Simulation summary

We ran r2SCAN ΔSCF on an O atom (neighbours Ga at 1.84 Å (which has 4 O), Ga at 1.85 Å (4 O), Zn at 1.98 Å (4 O)) in amorphous In-Ga-Zn oxide (In:Ga:Zn = 2:1:2) (defect-free, quenched sample 7) (remark: not checked against measurements; a learned potential made the glass) and found that its ΔBE(O 1s) relative to the O mean in the defect-free film is 0.71 eV.

We ran rev-vdW-DF2 on the Cl adatom on O-precovered, Si-terminated Mo3Si(110) (11.8 O/nm²) (1.35 nm² surface supercell) (remark: the surface itself rearranges; the layer has a lower arrangement that the search missed) and found that its net atoms-in-molecules (AIM) charge of the adsorbate is -0.73 e, its ΔΦ (after minus before adsorption) is -0.02 eV and its harmonic ν_max of the adsorbate is 380 cm⁻¹.

When the gas-phase proton-transfer reaction WO(OH)F3 + H2O → WO(OH)2F2 + HF is calculated with ωB97M-V//ωB97X-D3(BJ) (remark: this method missed its lab check on transition metals' reaction enthalpies), the enthalpy change of the reaction at 298 K is 26.8 kJ/mol, the Gibbs free energy of reaction at 100 °C and 1 bar is 31.2 kJ/mol, the Gibbs free energy of reaction at 200 °C and 1 bar is 32.2 kJ/mol, the Gibbs free energy of reaction at 300 °C and 1 bar is 33.1 kJ/mol and the Gibbs free energy of reaction at 400 °C and 1 bar is 33.8 kJ/mol.

When a vacancy of Si in ZrSiO4 [I41/amd] (charge 0, spin 1, about C1 symmetry, nucleus: Si with 4 O at 1.62 to 1.64 Å, 3.07 Å from the atom with the most spin) is calculated with DFT-HSE06 (remark: a lower, rearranged state exists; the state is in doubt), the spin density integrated over the atom's Voronoi cell is 0.000 electrons.

We ran PBEsol on HSE06 geometries on Pd on Mg's site in MgO [Fm-3m] (charge +1, spin 1/2, about D4h symmetry, nucleus: O with 5 Mg at 2.05 to 2.11 Å and 1 Pd at 2.21 Å, 2.21 Å from the atom with the most spin, mean of 2 alike) and found that its ¹⁷O A_iso is -66.8 MHz, its ¹⁷O anisotropic HFCC A_aniso (A∥ = A_iso + 2A_aniso) is -25.5 MHz, its ¹⁷O CQ is -2.95 MHz and its spin density integrated over the atom's Voronoi cell is 0.158 electrons.

When the reaction O-Ti(NMe2)3* + H2O → O-Ti(NMe2)2(OH)* + HNMe2 (co-reactant's ligand exchange; following O-H* + Ti(NMe2)4 → O-Ti(NMe2)3* + HNMe2; the grafted Ti is bonded to two O and one OH of the surface) on amorphous Ta2O5 with an areal OH density of 4.7 groups/nm² (surface cell area 1.27 nm²) is calculated with HSE06-D3(BJ)//r2SCAN+rVV10 (remark: r2SCAN+rVV10 missed its lab check on barriers; a barrierless path may exist; a higher saddle may lie on the way; a lower path may exist; one patch of a glass that a learned potential made; other bonds change too; the path ends above the lowest product, and the step's own rise may be far lower), the energetic span δE, max(Ej − Ei) with state j after state i, desorption included is 0.63 eV.

We ran dielectric-dependent r2SCAN hybrid on r2SCAN geometries on sodium on the zinc sublattice at the Se-core 30° Shockley partial dislocation in ZnSe (zinc selenide) [F-43m] (Burgers vector 1/6⟨112⟩, line direction ⟨110⟩, glide plane (111), lowest-energy core found, one defect per 16.0 Å of line) (remark: the same calculation in r2SCAN missed its lab check in Si; the core shifts or is rebuilt, so it depends on the defects' spacing; includes the potential of a charged line, which depends on the cell) and found that its dislocation binding energy with the Fermi level at the middle of the band gap, positive if attractive, defect charge -1 in the bulk and +1 at the dislocation core is 0.56 eV.

We ran TASK on O vacancy near the amorphous HfO2/amorphous Al2O3 interface (in the amorphous Al2O3, 5.0 Å away from interface 1) (remark: one site in one model; a metastable level in HSE06; includes a wider rearrangement of the stack; an unsure charge correction; the same calculation in HSE06 missed its lab check) and found that its E(+1/0) − EV, with EV of amorphous HfO2 is 2.56 eV.